Calculated properties

Sc34SrO6N29 [I4/m] was studied in r2SCAN, where its enthalpy of formation equals -2.38 eV per atom.